bare TiN(100), Mo(CO)6 adsorbed on a full inhibitor layer of octylphosphonic acid (bound by OctPO3H2 → PC8H18O3* + ½ H2; 5.0 per nm²), 1.78 nm² cell by optB88-vdW//r2SCAN+rVV10 (remark: not checked against measurements) => adsorption energy for molecular (undissociated) adsorption, negative if favourable -0.57 eV
a-HfO₂ (6.7 OH nm⁻²) bearing Ru(chd)(CO)₂* from Ru(chd)(CO)₃ → Ru(chd)(CO)₂* + CO, H2 adsorbed, A = 1.19 nm² per cell by optB88-vdW//r2SCAN+rVV10 (remark: not checked against measurements; one patch of a glass that a learned potential made) => adsorption energy for molecular (undissociated) adsorption, negative if favourable -0.12 eV